Simulation summary

ωB97X-D3(BJ) predicts that the transition state for the gas-phase protolysis reaction NiCl$_2$ + HI → NiClI + HCl (via the spin-triplet route) has a bond-breaking Ni···Cl distance of 2.24 Å, a MBO of the breaking Ni–Cl bond of 0.69, a bond-breaking H···I distance of 1.83 Å, a MBO of the breaking H–I bond of 0.55, a d(Ni–I) of the forming bond of 2.59 Å and a Mayer bond index for the forming Ni-I bond of 0.67.